## coherent interface of Cu(111) with Ru(0001), matched at 1:1 surface cells, rotated by 0°, Ru strained by -6.5% and -6.5%
r2SCAN meta-GGA results
remark: an idealized interface; the partner is strained, as a thick film wouldn't be; a lower structure may exist; the partner has distorted
nearest-neighbour Cu–Ru distance across the interface: 2.54 Å